Simulation summary

Q: What does PET-MAD-S 1.6+D3(BJ) (machine-learned potential) give for a sheet of Janus SnSSe (P3m1) (1 layer)?
A: The ΔH<sub>f</sub> is -0.43 eV atom⁻¹.

Task: estimate the PBEsol result for orthorhombic Fe<sub>3</sub>CoPtNi (Amm2, no. 38) (remark: doubtful: it includes the strain energy of another functional's geometry).
Answer: ΔH<sub>f</sub> -0.05 eV atom⁻¹

Q: What does PET-MAD-S 1.6 (machine-learned potential) give for monoclinic SnPbGe<sub>2</sub> (Pm, no. 6)?
A: The ΔH<sub>f</sub> is 0.15 eV atom⁻¹.

Q: What does PBEsol give for cotunnite-type barium hydride?
A: The ΔH<sub>f</sub> is -0.56 eV atom⁻¹.
As measured, it has a formation enthalpy of -177 kJ/mol (298 K).

Task: estimate the PBE+D3 result for Si6C3SnGe2 (Cm) (remark: doubtful: it includes the strain energy of another functional's geometry).
Answer: ΔH<sub>f</sub> 0.37 eV atom⁻¹

Q: What does r²SCAN+rVV10 give for tetragonal Ba<sub>2</sub>TiRuO<sub>6</sub> (P4/mmm, no. 123) (remark: doubtful)?
A: The ΔH<sub>f</sub> is -2.84 eV atom⁻¹.

Q: What does PBEsol give for orthorhombic SiGeO<sub>4</sub> (C222<sub>1</sub>, no. 20) (remark: doubtful: it includes the strain energy of another functional's geometry)?
A: The ΔH<sub>f</sub> is -2.27 eV atom⁻¹.

Q: What does rSCAN give for zinc blende gallium antimonide (F-43m, no. 216) (remark: doubtful: it includes the strain energy of another functional's geometry)?
A: The ΔH<sub>f</sub> is -0.24 eV atom⁻¹.
Experiment gives GaSb (F-43m) a formation enthalpy of -9.9 kcal/mol (298 K).